First-principles data

gas-phase reaction PCl3 → PCl2 + Cl
functional: a collision-limit estimate on ωB97M-V//PBE0-D3(BJ)
remark: not checked against measurements; may be wrong, to judge by measurements
log₁₀ of the upper-bound high-pressure-limit rate coefficient in s⁻¹ at 200 °C: -18.6
log₁₀ of the upper-bound high-pressure-limit rate coefficient in s⁻¹ at 300 °C: -12.4
log₁₀ of the upper-bound high-pressure-limit rate coefficient in s⁻¹ at 400 °C: -8.0

gas-phase reaction Fe(OAc)3 → Fe(OAc)2 + OAc
functional: a collision-limit estimate on r2SCAN-D4//PBE0-D3(BJ)
remark: not checked against measurements
log₁₀ of the upper-bound high-pressure-limit rate coefficient in s⁻¹ at 200 °C: -14.1
log₁₀ of the upper-bound high-pressure-limit rate coefficient in s⁻¹ at 300 °C: -8.2
log₁₀ of the upper-bound high-pressure-limit rate coefficient in s⁻¹ at 400 °C: -4.1

gas-phase reaction BMe2(SiCl3) → BMe2 + SiCl3
functional: a collision-limit estimate on ωB97M(2)//PBE0-D3(BJ)
remark: not checked against measurements
log₁₀ of the upper-bound high-pressure-limit rate coefficient in s⁻¹ at 200 °C: -22.8
log₁₀ of the upper-bound high-pressure-limit rate coefficient in s⁻¹ at 300 °C: -15.5
log₁₀ of the upper-bound high-pressure-limit rate coefficient in s⁻¹ at 400 °C: -10.4

the gas-phase reaction BiMe2Br → BiMe2 + Br
functional: a collision-limit estimate on r2SCAN-D4//PBE0-D3(BJ)
remark: not checked against measurements
log₁₀ of the upper-bound high-pressure-limit rate coefficient in s⁻¹ at 200 °C: -14.8
log₁₀ of the upper-bound high-pressure-limit rate coefficient in s⁻¹ at 300 °C: -9.5
log₁₀ of the upper-bound high-pressure-limit rate coefficient in s⁻¹ at 400 °C: -5.7

gas-phase reaction InCl3(NCMe) → InCl3 + MeCN, NCMe: acetonitrile
functional: a collision-limit estimate on r2SCAN-D4//PBE0-D3(BJ)
remark: not checked against measurements
log₁₀ of the upper-bound high-pressure-limit rate coefficient in s⁻¹ at 200 °C: 7.0
log₁₀ of the upper-bound high-pressure-limit rate coefficient in s⁻¹ at 300 °C: 8.7
log₁₀ of the upper-bound high-pressure-limit rate coefficient in s⁻¹ at 400 °C: 10.0

gas-phase reaction Y(OiPr)3 → Y(OiPr)2 + OiPr
functional: a collision-limit estimate on PBE0-D3(BJ)
remark: not checked against measurements
log₁₀ of the upper-bound high-pressure-limit rate coefficient in s⁻¹ at 200 °C: -30.0
log₁₀ of the upper-bound high-pressure-limit rate coefficient in s⁻¹ at 300 °C: -21.5
log₁₀ of the upper-bound high-pressure-limit rate coefficient in s⁻¹ at 400 °C: -15.5

gas-phase reaction Ti(NH2)2(NMe2)2 → Ti(NH2)2(NMe2) + NMe2
functional: a collision-limit estimate on r2SCAN-D4//PBE0-D3(BJ)
remark: not checked against measurements
log₁₀ of the upper-bound high-pressure-limit rate coefficient in s⁻¹ at 200 °C: -14.6
log₁₀ of the upper-bound high-pressure-limit rate coefficient in s⁻¹ at 300 °C: -8.6
log₁₀ of the upper-bound high-pressure-limit rate coefficient in s⁻¹ at 400 °C: -4.5

gas-phase reaction Ga(dmp)3 → Ga(dmp)2 + dmp, dmp: 3-dimethylaminopropyl
functional: a collision-limit estimate on r2SCAN-D4//PBE0-D3(BJ)
remark: not checked against measurements
log₁₀ of the upper-bound high-pressure-limit rate coefficient in s⁻¹ at 200 °C: -9.0
log₁₀ of the upper-bound high-pressure-limit rate coefficient in s⁻¹ at 300 °C: -3.5
log₁₀ of the upper-bound high-pressure-limit rate coefficient in s⁻¹ at 400 °C: 0.3

gas-phase reaction [Al(iPr)3]2 → 2 Al(iPr)3
functional: a collision-limit estimate on ωB97M(2)//PBE0-D3(BJ)
remark: not checked against measurements; at the collision or kT/h limit
log₁₀ of the upper-bound high-pressure-limit rate coefficient in s⁻¹ at 200 °C: 13.0

the gas-phase reaction P(CF3)3 → P(CF3)2 + CF3
functional: a collision-limit estimate on ωB97M(2)//PBE0-D3(BJ)
remark: not checked against measurements
log₁₀ of the upper-bound high-pressure-limit rate coefficient in s⁻¹ at 200 °C: -12.2
log₁₀ of the upper-bound high-pressure-limit rate coefficient in s⁻¹ at 300 °C: -6.5
log₁₀ of the upper-bound high-pressure-limit rate coefficient in s⁻¹ at 400 °C: -2.6

gas-phase reaction MnCp(CO)2(NMe3) → MnCp(CO)(NMe3) + CO
functional: a collision-limit estimate on PBE0-D3(BJ)
remark: not checked against measurements; a ground state's spin is unsure
log₁₀ of the upper-bound high-pressure-limit rate coefficient in s⁻¹ at 200 °C: 3.2
log₁₀ of the upper-bound high-pressure-limit rate coefficient in s⁻¹ at 300 °C: 6.1
log₁₀ of the upper-bound high-pressure-limit rate coefficient in s⁻¹ at 400 °C: 8.1

gas-phase reaction Sr(acac)2 → Sr(acac) + acac, acac: acetylacetonato
functional: a collision-limit estimate on CCSD(T)//PBE0-D3(BJ)
remark: not checked against measurements
log₁₀ of the upper-bound high-pressure-limit rate coefficient in s⁻¹ at 200 °C: -33.9
log₁₀ of the upper-bound high-pressure-limit rate coefficient in s⁻¹ at 300 °C: -24.4
log₁₀ of the upper-bound high-pressure-limit rate coefficient in s⁻¹ at 400 °C: -17.7